Compound, Space group, System, Theory, Remark, Ionization energy [eV]
BaMnPtO6, P312, "(11-20) surface, 10.2 Å film", HSE, -, 6.72
Pb5SSe2Te2, Imm2, "(100) surface, 8.8 Å film", SG4, -, 4.36
cesium manganese tribromide(10-10) surface, P63/mmc, 13.1-Å-thick slab, r2SCAN+rVV10, not the ground state, 5.13
theta-aluminium oxide(100) surface, C2/m, 11.5-Å-thick slab, HSE06@PBE, -, 8.25
CaPb2Br6, -, "neutral bromine vacancy (next to 1 Ca and 2 Pb) in a sheet, 27-atom simulation cell", WC, doubtful, 4.82
CsMgBi(100) surface, P4/nmm, 7.5-Å-thick slab, GGA-PBEsol, -, 3.30
hafnium germanate(001) surface, P21212, 11.0-Å-thick slab, LDA, -, 4.62
InGa2Al2N5(110) surface, I4mm, 6.4-Å-thick slab, r²SCAN, -, 4.47
thallous fluoride, -, "(010)-oriented film, roughly 9 Å in thickness, outermost Tl sites occupied by In", rVV10, -, 5.67
CsYMnBr6(11-20) surface, P312, 14.0-Å-thick slab, LDA, -, 6.15
Hf3TiS3Se5, -, 2D slab, HSE, -, 6.14
Pb2CdS3(001) surface, Cmcm, 11.7-Å-thick slab, MS1, -, 4.58
tetragonal thallium monosulfide(100) surface, I4/mcm, 11.5-Å-thick slab, BLYP, -, 5.48
HfSn2S3Se3, -, 2D slab, HSE, doubtful, 6.55
AcScTeO6(11-20) surface, P312, 10.7-Å-thick slab, LDA, -, 6.87
GeSSe, P21/c, "2D slab, 2-layer slab", SCAN+rVV10, -, 6.30